Calculated properties

surface reaction Si₂H₆* → SiH₃SiH₂* + H* over Ru(10-15) at a Me-amd coverage of 2.4 per nm², 1.69 nm² cell, Me-amd: N,N'-dimethylacetamidinate / r²SCAN+rVV10//rev-vdW-DF2 (remark: not checked against measurements; an adsorbate has partly split; an adsorbed state may be short-lived; it may split as it lands) / reaction energy (each species adsorbed separately): -0.57 eV
elementary step SiCl₃N(C(CH₃)(NCH₃))(CH₃)* → SiCl₃* + Me-amd* on CoSi₂(110) with mixed Co/Si termination, Me-amd: N,N'-dimethylacetamidinate / rev-vdW-DF2 (remark: not checked against measurements; a lower, chelated state may have been missed) / reaction energy (each species adsorbed separately): -1.52 eV
NH₂- and H-covered AlN(10-10), each outermost Al bearing one NH₂ and each outermost N one H, reaction N-H* + N-Ta(NH2)4* → (N)2Ta(NH2)3* + NH3 (condensation; following N-H* + TaCl5 → N-TaCl4* + HCl and then N-TaCl4* + NH3 → N-TaCl3(NH2)* + HCl and then N-TaCl3(NH2)* + NH3 → N-TaCl2(NH2)2* + HCl and then N-TaCl2(NH2)2* + NH3 → N-TaCl(NH2)3* + HCl and then N-TaCl(NH2)3* + NH3 → N-Ta(NH2)4* + HCl; the grafted Ta is bonded to one N of the surface), 0.93 nm² surface cell / RPBE//r²SCAN+rVV10 (remark: not checked against measurements; a surface group had already gained or lost an atom, unlike in the equation; the initial surface has a lower form; the starting fragment isn't quite the equation's) / reaction energy (to the separated products): 0.34 eV / reaction energy (to the separated products, at the best site found): -0.47 eV / reaction energy (to the adsorbed products, before desorption): 0.06 eV
HBr* → Br* + H* on the Si-terminated HfSi(210) surface (b < c < a setting) / rev-vdW-DF2 (remark: not checked against measurements) / reaction energy (each species adsorbed separately): -1.46 eV
elementary step Si₂H₆* → SiH₃SiH₂* + H* on the Si termination of NbSi₂(10-12) at 6.5 nm⁻² Br precoverage, surface cell area 1.53 nm² / RPBE//rev-vdW-DF2 (remark: not checked against measurements; the surface itself rearranges; an adsorbed state may be short-lived; the layer rearranges into a higher form than its reference, and a lower one may exist) / reaction energy (each species adsorbed separately): 0.25 eV
the reaction SiH3CH3* → SiH2CH3* + H* on Si-terminated IrSi(011) (axes b < a < c) precovered with 8.9 CH3 per nm², 1.57 nm² cell / RPBE//rev-vdW-DF2 (remark: not checked against measurements; the layer rearranges into a lower form than its reference; the layer has a lower arrangement that the search missed) / reaction energy (each species adsorbed separately): 0.18 eV
reaction cyclo[CH2CH2CH2CHCH2CH2CHCH]* → cod* + H* on Al/Cu-terminated η2-CuAl(001) (axes b < c < a), cod: 1,5-cyclooctadiene / rev-vdW-DF2 (remark: not checked against measurements) / reaction energy (each species adsorbed separately): 0.46 eV
loss of one H atom from adsorbed CH₂CCH(CH₂)O to the Ir(100) surface, leaving CH₂CH(O)CCH* and H* / RPBE//rev-vdW-DF2 (remark: not checked against measurements) / reaction energy (each species adsorbed separately): -0.18 eV
2×1-reconstructed Si(100) with each dimer atom terminated by one H, reaction Si-H* + MnCp2 → Si-Mn(C5H5)* + CpH (ligand exchange on a hydrogen-ended surface), 1.18 nm² surface cell / RPBE//r²SCAN+rVV10 (remark: not checked against measurements; the path was followed in a higher electronic state) / reaction energy (from the separated reactants to the adsorbed products, before desorption): 0.23 eV / desorption energy of the gaseous product: -0.09 eV
step from cyclo[CCH₂CHCHCCH₂CHCH]* and O* (initial state) to cyclo[CCH₂CHCHCCHCHCH]* and OH* (final state) on the Rh(100) facet / optB88-vdW//rev-vdW-DF2 (remark: not checked against measurements) / reaction energy (each species adsorbed separately): -0.11 eV
the reaction SiCl2F* → SiCl2* + F* on Si/Ti-terminated Ti5Si3(0001) / optB88-vdW//rev-vdW-DF2 (remark: not checked against measurements; the program warned about an electronic state) / reaction energy (each species adsorbed separately): -1.20 eV
reaction NiCp(NO)* → Ni(NO)* + (Cp)* on Al-terminated Ni2Al3(10-11) / RPBE//rev-vdW-DF2 (remark: this method puts whole depositions too far uphill; a ligand is bound by another atom than usual) / reaction energy (each species adsorbed separately): -0.36 eV
the reaction H2* → 2 H* on Al-terminated RuAl(100) precovered with 14.9 Al per nm², 1.07 nm² cell / RPBE//rev-vdW-DF2 (remark: not checked against measurements; the layer is metastable) / reaction energy (each species adsorbed separately): -0.10 eV
Si₃H₈* → SiH₃SiH₂* + SiH₃* step on Si-terminated tetragonal-phase MoSi₂(112) at an Cl pre-coverage of 8.1 nm⁻², surface cell area 1.24 nm² / optB88-vdW//rev-vdW-DF2 (remark: not checked against measurements; the surface itself rearranges; the layer rearranges into a higher form than its reference, and a lower one may exist; the layer has a lower arrangement that the search missed; may include a further rebuilding of the surface) / reaction energy (each species adsorbed separately): 1.02 eV
reaction Al(iPr-amd)(CH3)* → Al(iPr-amd)* + CH3* on Co(0001), iPr-amd: N,N'-diisopropylacetamidinate / rev-vdW-DF2 (remark: this method puts whole depositions too far uphill) / reaction energy (each species adsorbed separately): -0.38 eV
the reaction CH3CH* → CH3C* + H* on Si/Ti-terminated C54-TiSi2(131) (axes a < b < c) / r²SCAN+rVV10//rev-vdW-DF2 (remark: not checked against measurements) / reaction energy (each species adsorbed separately): 0.36 eV